DFT results

At the r2SCAN+rVV10 with HSE06 band edges level, a cubic NaBr(100)/cubic PbSe(100) stack shows a valence band offset Ev(film) − Ev(substrate) of -2.79 eV and a conduction band offset Ec(film) − Ec(substrate) of 2.24 eV.
According to HSE06 with spin–orbit coupling, Al0.25Ga0.75As/GaAs0.625Sb0.375 on GaAs(001) has a conduction band offset Ec(second layer) − Ec(first layer) of -0.0716 eV, a valence band offset Ev(first layer) − Ev(second layer) of -0.693 eV, a calculated Eg(first layer) of 1.62 eV and a calculated Eg(second layer) of 0.859 eV.
According to r2SCAN+rVV10, Fm-3m LiF(100) on F-43m CdS(110) has an ideal work of separation of 0.252 J/m², a shortest interatomic distance across the interface of 2.46 Å and an interface dipole of -0.906 eV.
According to r2SCAN+rVV10, the Pd(111)/NaTaO3(120) (orthorhombic perovskite type) interface has an equilibrium interface separation deq of 1.70 Å.
At the DFT-r2SCAN level, Sc6In2O in P-3m1 shows a G-modulus of 55 GPa and a modulus of elasticity of 135 GPa.
At the r2SCAN+rVV10 level, the tetragonal TiAl(001)/cubic BaSnO3(100) interface, lattice match 3 (remark: this method failed a lab check: work of separation) shows an ideal work of separation of 4.37 J/m².
At the DFT-r2SCAN level, Ti5Ga2N in I4/mmm shows a mass per unit volume of 5.61 g/cc, a ΔE vs. competing phases of 128 meV/atom, an E_coh of 5.02 eV per atom and a N(EF) of 0.47 per eV per atom.
According to r2SCAN+rVV10, the cubic CaSe(100)/tetragonal Ba2ZnN2(001) interface has an ideal work of separation of 1.04 J/m², a shortest interatomic distance across the interface of 2.63 Å and an interface dipole of 2.85 eV.